1. second intermediate in Ge–O bond cleavage of Ge(OH)3-OGe(OH)3 (GeO2 cluster model) by HF in water, 6 further explicit waters, etchant at 1 mol/L, associative path; at this point: adduct: B3LYP-D4/C-PCM Ge–O distance to the leaving group 2.000 Å, interatomic distance between Ge and F in the new bond 1.831 Å, new bond–leaving group bond angle 178 degrees
2. the third intermediate in the aqueous cleavage of the Ge-O bond of Ge(OH)-OGeOH (a cluster model of GeO) by HF, 3 further explicit waters, etchant at 1 mol/L, associative path; at this point: adduct: B3LYP-D4/C-PCM Ge–O distance to the leaving group 2.015 Å, interatomic distance between Ge and F in the new bond 1.867 Å, new bond–leaving group bond angle 91 degrees
3. transition state in the aqueous cleavage of the Ge-O bond of Ge(SiH3)3-OH (a cluster model of SiGe) by HF, 3 further explicit waters, etchant at 1 mol/L, direct path with no adduct; at this point: Ge-F forms, Ge-O breaks and 4 H transfers: B3LYP-D4/C-PCM Ge–O distance to the leaving group 1.896 Å, abs(ν_imag) 557 cm^-1, forming Ge–F bond distance 2.884 Å, angle θ between the incipient bond and the bond to the leaving group (LG) 144 degrees
4. the third transition state in the aqueous cleavage of the Ge-O bond of Ge(OH)F2-OSiH3 (a cluster model of SiGe's oxide) by water, 3 further explicit waters, in pure water, associative path; at this point: 2 H transfers: B3LYP-D4/C-PCM Ge–O distance to the leaving group 1.868 Å, abs(ν_imag) 421 cm^-1
5. second transition state for cleavage of the Ge–O bond in the GeO2 cluster model Ge(OH)3-OGe(OH)3 by HF2⁻ in water, 2 further explicit waters, etchant at 1 mol/L, associative path; at this point: Ge-O breaks and H transfer: B3LYP-D4/C-PCM Ge–O distance to the leaving group 2.039 Å, abs(ν_imag) 161 cm^-1
6. first intermediate in the aqueous cleavage of the Ge-O bond of Ge(OH)F2-OSiH3 (a cluster model of SiGe's oxide) by F⁻, 3 further explicit waters, etchant at 1 mol/L, associative path; at this point: adduct: B3LYP-D4/C-PCM Ge–O distance to the leaving group 1.785 Å